Calculated properties

When the aqueous cleavage of the P-O bond of [PH(O)2-OCH2CH3]⁻ by OH⁻ (3 additional explicit water molecules, 1 M etchant, associative mechanism) is calculated with r2SCAN-D4/SMD//B3LYP-D4 (remark: this method missed its lab check; the change with temperature is unreliable; continuum solvation is poor at so high a charge), the decadic logarithm of the Eyring–Polanyi rate per bond in s⁻¹ at 80 °C with etchant at 1 mol dm⁻³ is -5.5.